| Crystal | Space group | Case | Theory | Result |
|---|---|---|---|---|
| HgZn2S3 | Cmc21, no. 36 | - | r2SCAN+D4 | volume 21.3 Å³ per atom |
| Pt3NiO8 | R-3m, no. 166 | atomically thin sheet, 1 layer | HSE06 | computed band gap E_g 2.30 eV |